Task: estimate the DFT-r2SCAN result for a (21-1) slab of Sc2O2(SeO3) [P2_1/c, monoclinic] (terminated by OSe (out of Sc2OSe) over O, a half layer of O, a half layer of O, O, 2 O, O, 2 Sc (out of Sc2OSe) and Sc2OSe).
Answer: height of occupied surface states above the valence-band maximum (VBM) 0.21 eV and tensile surface stress τ averaged over in-plane directions 0.2 N/m